Relaxed structures from a DFT study of these cases:
- an O vacancy with added N near the interface of amorphous Al2O3 on amorphous In3GaZn2O8
- an O vacancy near the interface of amorphous Al2O3 on amorphous In3GaZn2O8

They can include metastable forms and reference structures, such as a clean host or a free molecule. Learned potentials proposed many of the starting structures, and made any amorphous part.

A periodic cell (Al52Ga10In30NO157Zn20, charge +3), relaxed in HSE06:
270
Lattice="11 0 0 0 11 0 0 0 26.1985" pbc="T T T"
In 8.315 3.521 0.332
O 7.607 9.452 0.318
O 0.406 10.08 0.266
O 5.618 7.163 0.603
In 2.661 3.7 0.667
Zn 6.865 0.191 0.768
Zn 3.623 0.336 0.769
Ga 5.834 5.276 0.989
In 10.936 6.259 0.972
O 6.038 3.198 1.1
O 9.219 5.193 1.081
In 3.582 7.455 1.13
In 9.473 9.211 1.137
O 1.438 7.71 1.19
O 3.94 5.202 1.403
Zn 0.087 2.391 1.569
O 9.229 2.306 1.713
O 3.333 9.646 1.77
O 3.419 1.999 1.9
Zn 1.397 9.768 2.031
O 9.825 7.556 2.4
O 5.851 0.213 2.454
O 1.366 3.552 2.538
O 0.888 0.79 2.606
O 6.67 5.607 2.649
O 8.996 10.502 2.732
In 5.433 2.217 2.76
Zn 8.631 5.84 2.819
O 4.162 7.201 3.213
Ga 2.249 1.869 3.409
Zn 4.149 5.062 3.363
Zn 8.976 2.752 3.54
In 4.434 9.617 3.519
Ga 10.452 0.138 3.643
O 0.398 9.495 3.833
O 7.229 2.092 3.941
O 6.325 9.036 3.886
O 9.64 4.503 4.076
In 7.321 10.866 4.118
In 6.364 6.993 4.24
Ga 10.255 7.93 4.241
O 3.215 0.339 4.305
O 4.648 3.394 4.277
Zn 2.498 7.156 4.293
In 0.736 4.449 4.433
O 0.63 6.682 4.475
O 10.022 1.508 4.739
O 8.553 7.112 4.69
O 2.727 5.27 4.753
O 1.8 2.644 5.069
Zn 1.858 10.059 5.147
O 3.21 8.689 5.217
O 6.693 5.046 5.434
In 6.34 2.942 5.656
O 6.116 0.689 5.826
O 8.497 10.347 5.817
Zn 4.159 0.761 5.942
In 8.827 5.1 5.933
In 3.408 4.121 6.268
O 6.039 7.677 6.264
O 10.338 8.309 6.252
In 9.146 1.198 6.633
O 10.94 4.962 6.633
Zn 0.554 6.766 6.592
O 0.919 10.76 6.62
Zn 1.139 1.703 6.669
In 8.15 8.431 6.68
O 8.136 3.156 6.813
O 4.596 2.533 6.941
In 4.123 8.126 7.047
Zn 6.248 5.867 7.144
O 4.152 10.341 7.341
O 8.314 6.469 7.418
O 4.242 5.74 7.472
Ga 0.3 9.318 7.536
O 2.136 3.316 7.718
O 10.618 2.062 7.771
O 1.622 7.94 7.799
In 6.194 10.959 7.811
O 7.949 0.978 8.419
In 0.247 3.897 8.481
O 7.288 9.312 8.46
In 3.542 2.18 8.777
O 6.61 4.756 8.875
O 10.127 9.348 8.942
In 7.969 3.004 9.046
O 4.534 8.271 9.059
Zn 8.28 5.882 9.218
O 2.154 0.732 9.267
O 5.057 0.817 9.448
In 3.574 10.209 9.473
O 9.491 4.4 9.601
In 4.749 5.344 9.587
Zn 1.886 7.311 9.677
In 8.712 10.699 10.006
In 6.303 8.441 10.189
O 4.12 3.36 10.407
O 1.089 3.87 10.422
O 3.017 5.988 10.41
O 8.264 7.347 10.43
Ga 9.968 8.15 10.388
Zn 0.781 1.307 10.476
O 0.102 6.752 10.453
O 9.904 1.286 10.56
O 2.289 9.032 10.708
O 7.37 2.443 10.936
Zn 5.533 1.964 11.041
O 7.062 10.102 11.183
O 5.74 6.625 11.261
Ga 2.559 3.543 11.53
In 10.598 5.029 11.495
O 4.381 9.553 11.467
O 9.955 9.523 11.58
N 3.198 8.795 11.75
O 1.929 1.826 12.046
Zn 7.565 6.466 12.138
In 8.943 2.123 12.237
In 3.817 6.634 12.221
Zn 5.849 10.478 12.648
O 10.498 3.368 12.668
O 5.227 1.288 12.805
O 3.174 4.664 12.838
O 8.296 4.857 12.753
O 8.383 7.853 13.319
Ga 9.889 9.059 13.322
O 10.179 0.877 13.502
Ga 0.985 1.405 13.566
O 0.325 5.593 13.669
In 2.495 9.244 13.701
O 0.565 8.337 13.797
O 3.817 7.539 14.018
Ga 5.982 2.091 14.21
O 7.877 2.325 14.199
Al 10.844 4.03 14.247
O 5.866 3.918 14.27
Al 7.685 4.265 14.289
Zn 3.986 4.399 14.504
O 1.67 10.969 14.487
O 6.307 10.258 14.592
O 1.007 2.823 14.768
Al 0.607 6.889 14.781
In 7.255 8.441 14.854
O 9.379 9.768 14.974
O 9.45 4.265 15.346
In 9.266 0.925 15.36
O 7.389 5.68 15.46
Al 3.713 7.517 15.845
O 3.075 9.22 15.753
O 5.357 1.538 15.9
O 1.94 6.62 15.87
O 10.196 7.123 15.871
O 4.155 5.711 16.015
O 5.731 7.612 16.051
O 3.121 3.465 16.243
Al 9.014 5.855 16.161
Al 1.929 10.463 16.242
Al 6.132 10.963 16.223
Al 9.867 8.826 16.414
Al 5.861 5.792 16.497
Al 1.287 2.562 16.552
Al 2.423 5.106 16.691
O 7.794 0.358 16.751
O 10.469 1.959 16.763
O 8.178 8.386 16.816
O 2.147 1.074 16.87
O 0.38 9.663 16.916
Al 4.624 2.797 16.982
O 0.705 4.247 17.021
O 5.817 4.1 17.277
Al 9.817 3.517 17.383
O 5.549 9.783 17.402
Al 6.596 8.206 17.604
O 8.951 5.107 17.733
O 8.096 2.813 17.831
O 3.847 7.683 17.85
O 6.669 6.335 18.067
Al 7.314 4.364 18.219
O 2.656 10.205 18.216
Al 7.928 1.155 18.342
Al 4.13 9.331 18.348
O 2.561 5.272 18.432
O 4.259 1.954 18.451
Al 2.595 1.065 18.71
Al 0.906 9.57 18.661
O 1.49 2.527 18.756
Al 2.755 6.905 18.988
Al 1.143 4.322 19.098
O 6.504 0.554 19.196
O 10.266 3.445 19.198
O 1.375 7.949 19.163
O 10.207 9.044 19.246
O 9.37 0.814 19.32
O 6.847 8.492 19.33
O 0.847 0.169 19.524
Al 10.931 1.798 19.493
O 0.096 5.712 19.497
Al 7.268 6.764 19.774
Al 10.717 7.402 19.941
Al 5.1 1.497 19.976
O 7.542 4.679 19.959
Al 9.489 5.002 19.98
O 8.977 6.775 20.091
O 4.564 9.326 20.147
Al 9.513 10.301 20.241
Al 6.406 9.968 20.329
O 3.387 0.838 20.407
O 3.497 6.739 20.565
O 1.907 4.27 20.893
O 5.984 6.367 20.942
O 5.923 2.808 20.965
O 8.015 10.19 21.077
O 0.494 1.872 21.238
Al 4.873 7.743 21.32
Al 0.999 0.163 21.41
O 5.599 0.339 21.416
Al 6.162 4.609 21.351
Al 3.819 10.434 21.488
O 0.207 7.416 21.649
O 2.106 9.797 21.557
O 9.859 4.626 21.704
Al 2.992 5.46 21.658
O 10.46 10.381 21.703
O 6.199 8.785 21.992
Al 1.421 3.056 22.072
O 4.404 4.541 22.24
Al 6.508 1.673 22.272
Al 1.748 8.127 22.406
Al 0.178 5.737 22.565
O 3.664 8.265 22.591
O 8.187 2.18 22.701
Al 7.61 9.532 22.654
O 7.231 4.781 22.843
O 1.954 6.284 22.813
Al 8.807 3.912 22.933
O 2.799 2.35 22.992
O 0.738 4.016 23.336
O 3.996 10.866 23.299
O 1.009 0.394 23.434
Al 10.526 10.001 23.401
Al 4.164 3.341 23.511
O 9.049 8.896 23.456
O 7.093 0.02 23.614
O 5.609 2.319 23.688
Al 2.657 0.804 23.863
O 10.078 5.956 23.924
O 0.805 8.81 23.89
O 5.087 6.452 24.071
Al 8.445 1.275 24.244
Al 6.623 5.755 24.21
Al 4.2 7.9 24.216
Al 5.43 10.774 24.328
Al 9.335 7.412 24.404
O 9.846 0.252 24.588
O 9.368 3.41 24.59
O 7.638 7.109 24.83
O 5.446 9.086 24.824
Al 0.095 3.82 24.931
Al 0.542 0.59 25.343
O 4.04 3.351 25.292
O 2.893 8.063 25.38
O 2.361 0.565 25.543
Al 5.714 2.549 25.578
O 6.647 4.61 25.554
Al 1.133 8.503 25.644
O 7.482 1.752 25.657
O 5.209 0.721 25.823
O 0.467 2.295 25.835
O 10.312 7.841 25.834
Al 6.612 8.191 25.812
O 1.012 4.82 26.099

A periodic cell (Al52Ga10In30O158Zn20), relaxed in r2SCAN:
270
Lattice="11 0 0 0 11 0 0 0 26.1985" pbc="T T T"
O 0.404 10.111 0.196
O 7.609 9.538 0.255
In 8.263 3.595 0.434
O 5.604 7.191 0.591
In 2.629 3.719 0.668
Zn 6.934 0.293 0.778
Zn 3.676 0.352 0.775
Ga 5.79 5.302 1.017
O 6.031 3.229 1.109
O 9.249 5.242 1.101
In 3.556 7.48 1.142
In 9.479 9.275 1.086
O 1.426 7.823 1.181
In 0.011 6.293 1.305
O 3.906 5.229 1.421
Zn 0.053 2.397 1.601
O 9.198 2.289 1.713
O 3.365 9.667 1.724
O 3.428 2.011 1.878
Zn 1.418 9.804 1.995
O 5.872 0.219 2.419
O 9.618 7.654 2.377
O 1.359 3.548 2.501
O 0.874 0.792 2.576
O 6.634 5.594 2.67
O 8.973 10.58 2.68
In 5.417 2.227 2.786
Zn 8.573 5.85 2.84
O 4.122 7.217 3.226
Ga 2.253 1.859 3.388
Zn 4.095 5.108 3.423
In 4.398 9.55 3.544
Ga 10.441 0.114 3.65
Zn 8.97 2.716 3.57
O 0.597 6.549 3.715
O 0.404 9.479 3.752
O 6.313 9.002 3.922
O 7.211 2.096 3.959
O 9.578 4.484 4.048
In 7.307 10.841 4.116
Ga 10.288 7.872 4.179
O 3.213 0.327 4.257
O 4.622 3.428 4.298
In 6.339 6.968 4.327
Zn 2.375 7.153 4.297
In 0.71 4.466 4.403
O 8.562 7.062 4.744
O 10.044 1.496 4.761
O 2.673 5.31 4.832
O 1.799 2.647 5.036
Zn 1.843 10.043 5.093
O 3.146 8.639 5.23
O 6.688 5.046 5.502
In 6.304 2.895 5.706
O 8.587 10.258 5.755
O 6.158 0.627 5.859
Zn 4.174 0.697 5.906
In 8.81 5.036 5.948
O 10.549 8.267 6.084
In 3.323 4.064 6.323
O 6.057 7.646 6.425
O 0 4.845 6.55
In 9.087 1.114 6.646
Zn 1.049 1.7 6.569
O 0.935 10.765 6.571
In 8.232 8.387 6.694
O 8.135 3.109 6.817
O 4.576 2.468 6.97
Zn 0.091 6.673 7.069
Zn 6.075 5.824 7.157
In 3.988 8.16 7.186
O 4.099 10.335 7.301
O 8.949 6.526 7.479
Ga 0.413 9.305 7.499
O 4.145 5.7 7.552
O 10.58 1.953 7.798
O 2.094 3.125 7.755
O 1.617 7.838 7.791
In 6.074 10.824 7.893
O 7.849 0.907 8.431
In 0.224 3.807 8.494
O 7.341 9.248 8.508
In 3.471 1.863 8.742
O 6.686 4.815 8.794
O 10.138 9.255 8.84
In 7.946 2.936 9.047
Zn 8.366 5.873 9.18
O 4.495 8.385 9.26
O 2.08 0.463 9.414
O 4.984 0.623 9.605
O 9.455 4.298 9.621
In 4.787 5.166 9.613
Zn 1.83 7.021 9.564
In 8.677 10.587 9.968
In 3.457 10.046 10.128
In 6.373 8.344 10.225
O 4.085 3.214 10.325
O 0.005 6.537 10.272
Ga 10.095 8.098 10.347
O 3.019 5.813 10.365
O 9.83 1.23 10.544
Zn 0.708 1.252 10.476
O 1.03 3.78 10.453
O 8.319 7.299 10.456
O 1.789 8.709 10.624
Zn 5.505 1.917 11.033
O 7.318 2.497 10.976
O 5.732 6.542 11.298
O 7.04 10.041 11.26
Ga 2.562 3.488 11.472
In 10.495 4.94 11.53
O 9.995 9.475 11.538
O 2.008 8.014 11.905
O 1.942 1.765 12.001
Zn 7.59 6.417 12.146
O 4.123 9.753 12.076
In 8.916 2.042 12.244
In 3.71 6.607 12.152
Zn 5.756 10.563 12.649
O 10.516 3.261 12.729
O 3.212 4.585 12.811
O 8.409 4.857 12.815
O 5.2 1.421 12.855
O 8.45 7.821 13.309
Ga 9.933 9.107 13.311
O 10.212 0.744 13.492
Ga 0.997 1.393 13.519
In 2.66 9.287 13.519
O 0.312 5.571 13.74
O 3.853 7.524 13.943
O 0.502 8.462 14.077
Ga 6.038 2.159 14.227
O 7.916 2.259 14.198
Al 10.861 3.985 14.298
O 6.003 3.995 14.402
Al 7.874 4.29 14.416
Zn 4.077 4.404 14.444
O 1.762 10.968 14.391
O 6.315 10.343 14.605
In 7.231 8.52 14.715
O 1.043 2.764 14.779
Al 0.595 6.891 14.833
O 9.257 9.768 14.981
In 9.314 0.961 15.372
O 9.462 4.003 15.398
O 7.51 5.724 15.539
O 3.152 9.234 15.706
Al 3.729 7.53 15.761
O 5.425 1.593 15.936
O 1.995 6.648 15.86
O 4.199 5.727 15.959
O 10.282 7.112 16.036
O 5.78 7.642 15.992
Al 1.985 10.474 16.111
Al 6.174 0.013 16.231
O 3.169 3.474 16.232
Al 9.987 8.863 16.316
Al 5.901 5.788 16.428
Al 1.354 2.546 16.558
Al 2.464 5.114 16.644
Al 8.765 6.413 16.598
O 7.849 0.324 16.784
O 2.231 1.052 16.832
O 10.542 1.923 16.848
O 8.272 8.207 16.831
O 0.437 9.744 16.87
Al 4.656 2.827 16.992
O 0.758 4.264 16.953
Al 9.85 3.587 17.219
O 5.82 4.149 17.316
O 5.59 9.806 17.387
Al 6.59 8.239 17.565
O 8.118 2.825 17.786
O 8.979 5.14 17.786
O 3.929 7.688 17.843
O 6.748 6.386 18.005
Al 7.339 4.345 18.218
Al 7.961 1.18 18.339
Al 4.171 9.342 18.339
O 2.714 10.221 18.25
O 2.604 5.286 18.397
O 4.297 1.981 18.462
Al 0.959 9.624 18.617
Al 2.64 1.071 18.692
O 1.554 2.555 18.692
Al 2.787 6.925 18.948
Al 1.161 4.347 19.041
O 10.322 3.489 19.109
O 1.409 7.985 19.096
O 6.53 0.583 19.185
O 10.248 9.1 19.215
O 9.386 0.854 19.334
O 6.876 8.532 19.293
Al 10.954 1.834 19.4
O 0.14 5.767 19.419
O 0.879 0.217 19.484
Al 7.284 6.802 19.754
O 7.546 4.715 19.942
Al 9.525 5.033 19.861
Al 10.753 7.448 19.878
Al 5.132 1.532 19.995
O 9.005 6.819 20.007
O 4.597 9.347 20.145
Al 9.539 10.334 20.235
Al 6.431 9.997 20.32
O 3.397 0.882 20.418
O 3.486 6.782 20.553
O 1.888 4.313 20.878
O 5.98 6.399 20.892
O 5.962 2.83 20.978
O 8.04 10.206 21.071
O 0.506 1.921 21.181
Al 6.182 4.636 21.341
Al 4.883 7.773 21.323
Al 1.024 0.217 21.384
O 5.619 0.363 21.398
O 2.116 9.828 21.515
Al 3.836 10.468 21.482
O 9.906 4.664 21.592
Al 2.983 5.496 21.637
O 0.214 7.462 21.596
O 10.488 10.422 21.693
O 6.232 8.796 21.99
Al 1.386 3.107 22.068
O 4.407 4.583 22.199
Al 6.569 1.68 22.318
Al 1.748 8.179 22.384
Al 0.154 5.785 22.495
O 3.667 8.31 22.582
O 8.227 2.319 22.691
Al 7.615 9.6 22.673
O 7.244 4.881 22.828
O 1.929 6.317 22.794
Al 8.877 4.12 22.943
O 2.79 2.426 22.983
O 0.684 4.062 23.346
O 4.011 10.918 23.286
O 1.048 0.445 23.402
Al 10.527 10.066 23.404
Al 4.17 3.405 23.498
O 9.054 8.952 23.485
O 7.063 0.109 23.552
O 5.62 2.4 23.674
O 9.877 5.934 23.753
Al 2.685 0.872 23.856
O 0.799 8.844 23.855
O 5.064 6.477 24.018
Al 6.609 5.808 24.217
Al 4.189 7.929 24.214
Al 8.621 1.587 24.284
Al 5.448 10.817 24.33
Al 9.312 7.426 24.42
O 9.883 0.37 24.561
O 9.382 3.409 24.606
O 7.611 7.161 24.846
O 5.429 9.121 24.819
Al 0.11 3.876 24.988
O 4.035 3.414 25.278
O 2.864 8.044 25.348
Al 0.582 0.637 25.35
O 2.398 0.622 25.537
O 6.625 4.649 25.548
O 7.5 1.837 25.644
Al 5.719 2.609 25.565
Al 1.098 8.477 25.622
O 5.228 0.783 25.803
O 10.341 7.786 25.815
Al 6.6 8.253 25.838
O 0.507 2.348 25.854
O 0.985 4.928 26.127
